Computed values

Q: What does PBEsol give for Pd6NiAg2Sn3 (C2/m)?
A: The mass per unit volume is 11.12 g/cm³, the mean nearest-neighbour distance is 2.747 Å, the unit-cell parameter a is 9.624 Å, the unit-cell parameter b is 5.721 Å, the c-axis length is 6.888 Å and the interaxial angle β in the conventional cell is 92.36 degrees.

Q: What does HSE06 give for AgHgSCl (Pmma)?
A: The mass per unit volume is 5.823 g/cm³, the mean nearest-neighbour distance is 2.497 Å, the unit-cell parameter b is 4.632 Å, the c-axis length is 9.242 Å and the avg. distance from Cl to its 2 NNs is 2.712 Å.

Q: What does r2SCAN give for Nb2Ta3Al (R-3m)?
A: The mass per unit volume is 11.53 g/cm³, the mean nearest-neighbour distance is 2.808 Å, the unit-cell parameter a is 5.288 Å, the c-axis length is 13.48 Å and the avg. distance from Ta to its 6 NNs is 2.668 Å.

Task: estimate the r2SCAN result for MnFeCo4Ni8 (Cm).
Answer: mass per unit volume 8.905 g/cm³, mean nearest-neighbour distance 2.470 Å, unit-cell parameter a 28.54 Å, unit-cell parameter b 2.483 Å, c-axis length 4.301 Å and interaxial angle β in the conventional cell 92.83 degrees

Task: estimate the r2SCAN result for V10MnCuSi4 (I-42m).
Answer: mass per unit volume 6.138 g/cm³, mean nearest-neighbour distance 2.363 Å, unit-cell parameter a 6.555 Å, c-axis length 9.322 Å, avg. distance from Mn to its 14 NNs 2.681 Å and avg. distance from Cu to its 14 NNs 2.726 Å

Q: What does r2SCAN give for InGa2Al3Sb2P4 (P1)?
A: The mass per unit volume is 4.080 g/cm³, the mean nearest-neighbour distance is 2.427 Å, the unit-cell parameter a is 7.012 Å, the unit-cell parameter b is 7.031 Å, the c-axis length is 7.804 Å and the avg. distance from Sb to its 4 NNs is 2.645 Å.

Q: What does r2SCAN+D3(BJ) give for ScAsS3 (P2_1/m)?
A: The mass per unit volume is 3.366 g/cm³, the mean nearest-neighbour distance is 2.415 Å, the unit-cell parameter a is 6.477 Å, the unit-cell parameter b is 3.610 Å, the c-axis length is 9.119 Å and the interaxial angle β in the conventional cell is 90.16 degrees.

Task: estimate the r2SCAN result for Ta5NbTe8 (Pm).
Answer: mass per unit volume 9.123 g/cm³, mean nearest-neighbour distance 2.809 Å, unit-cell parameter a 10.79 Å, unit-cell parameter b 3.641 Å, c-axis length 10.79 Å and interaxial angle β in the conventional cell 119.9 degrees

Task: estimate the PBEsol result for RaNa2SiS4 (I-42m).
Answer: mass per unit volume 3.594 g/cm³, mean nearest-neighbour distance 2.429 Å and avg. distance from Na to its 2 NNs 2.715 Å

Task: estimate the r2SCAN result for LaAgSeSO8 (P3m1).
Answer: mass per unit volume 4.264 g/cm³, mean nearest-neighbour distance 1.717 Å, unit-cell parameter a 5.356 Å, c-axis length 7.615 Å, avg. distance from S to its 4 NNs 1.480 Å and avg. distance from Se to its 4 NNs 1.651 Å

Q: What does r2SCAN+D3(BJ) give for Ta2CSeS (P2/m)?
A: The mass per unit volume is 9.705 g/cm³, the mean nearest-neighbour distance is 2.351 Å, the unit-cell parameter a is 5.710 Å, the unit-cell parameter b is 3.291 Å, the c-axis length is 9.004 Å and the interaxial angle β in the conventional cell is 101.3 degrees.

Q: What does r2SCAN give for Cu8SiGe3 (I4mm)?
A: The mass per unit volume is 7.818 g/cm³, the mean nearest-neighbour distance is 2.421 Å, the unit-cell parameter a is 5.208 Å, the c-axis length is 11.81 Å, the avg. distance from Ge to its 9 NNs is 2.554 Å and the avg. distance from Si to its 9 NNs is 2.524 Å.

Task: estimate the r2SCAN result for Pt8Zn3 (C2/m).
Answer: mass per unit volume 17.80 g/cm³, mean nearest-neighbour distance 2.700 Å, unit-cell parameter a 8.763 Å, unit-cell parameter b 3.857 Å, c-axis length 10.10 Å and interaxial angle β in the conventional cell 106.2 degrees

Q: What does PBEsol give for PtAsN (P213)?
A: The mass per unit volume is 11.88 g/cm³, the mean nearest-neighbour distance is 1.981 Å, the unit-cell parameter a is 5.415 Å, the average distance between each N atom and its closest neighbour is 1.866 Å and the average distance between each As atom and its closest neighbour is 1.866 Å.

Task: estimate the r2SCAN result for Ca2Zn4AlSn3 (C222).
Answer: mass per unit volume 5.481 g/cm³, mean nearest-neighbour distance 2.706 Å, unit-cell parameter a 6.182 Å, unit-cell parameter b 11.51 Å, c-axis length 6.175 Å and avg. distance from Al to its 8 NNs 2.876 Å

Task: estimate the r2SCAN+rVV10 result for Si8SeS3 (Cm).
Answer: mass per unit volume 2.562 g/cm³, mean nearest-neighbour distance 2.229 Å, unit-cell parameter a 7.779 Å, unit-cell parameter b 7.002 Å, c-axis length 9.712 Å and interaxial angle β in the conventional cell 101.5 degrees